{"compound": "amorphous InGaZnO4 (cooled at 3 K/ps)", "system": "O atom (bonded to 1 In, 1 Ga and 1 Zn; 2.12 Å from the defect) at an O vacancy (charge +2; the missing O was bonded to 1 Ga and 2 Zn; nearest metals Ga at 2.0 Å, Zn at 2.1 Å, Zn at 2.7 Å, Ga at 3.1 Å and Ga at 3.1 Å)", "method": "HSE06 on r²SCAN geometries", "remark": "such values missed their lab check; a learned potential made the glass; the structure isn't a minimum in HSE06; includes a lasting rearrangement of the glass", "oxygen-17 quadrupolar coupling C_Q [MHz]": 5.01}